Task: estimate the r²SCAN molecular dynamics result for one impact of a neutral 25 eV Ar atom on initially bare TiN(100), after 2.8 exchanges per nm² of N for 3 Cl (incident along the normal, aimed at a point 0.1 Å from the highest Ti atom, on a line that passes 0.10 Å from Ti at the top and 0.09 Å from N 1.9 Å below the top, slab at 0 K, depths below the host's highest atom, negative above it) (remark: one trajectory, not a mean).
Answer: potential energy gained by the system at time 174 fs 9.20 eV and potential energy gained by the system at time 258.2 fs 9.87 eV